Computed values

Task: estimate the DFT-PBE result for In2GaAlO6 (indium gallium aluminum oxide) [Cm] ((001)-plane biaxial strain: +1%).
Answer: lattice constant a 12.86 Å, lattice constant b 3.253 Å, lattice constant c 6.066 Å, density 5.654 g/cm³, mean distance to the nearest neighbour 1.941 Å and shortest distance from O to its first shell of neighbours 1.840 Å